Calculated properties

Crystal  Symmetry  Case  Theory  Electron affinity (EA) [eV]
CoI2O6  P2_1, monoclinic  (100) surface, 10.8 Å film  HSE12  2.99
Ba2CaB2S6  C2/m, monoclinic  (100) surface, 14.9 Å film  MS2  2.05